Simulation summary

Task: estimate the DFT-r2SCAN result for InGeI2Br [Cm].
Answer: mass per unit volume 4.699 g/cm^3, ⟨d$_{NN}$⟩ 2.888 Å, cell parameter a 14.70 Å, length of lattice vector b 4.337 Å, unit cell dimension c 11.93 Å and lattice angle β of the conventional cell 104.3 deg

Task: estimate the DFT-PBEsol result for Al$_{7}$P$_{2}$Sb$_{5}$ [R3m] (lattice fixed to that of Ga$_{7}$P$_{2}$Sb$_{5}$).
Answer: calculated band-gap energy 0.27 eV

Q: What does DFT-PBEsol give for Sr$_{4}$MgAg [P4/mmm]?
A: The ab-plane ρ × λ is 17.23 10⁻¹⁶ Ω m², the c-axis resistivity–mean free path product is 23.70 10⁻¹⁶ Ω m², the polycrystalline Poisson's ratio ν (Hill average) is 0.242, the longitudinal sound velocity v$_{l}$ (polycrystalline) is 3.165 km/s, the transverse acoustic velocity v$_{T}$ in polycrystalline form is 1.847 km/s and the Debye temperature Θ$_{D}$ from the average sound velocity is 181.2 K.

Task: estimate the r2SCAN+D3(BJ) result for KB3S5 [P1] (+2.4% uniaxial strain along [010], other dimensions held).
Answer: calculated smallest direct gap 2.958 eV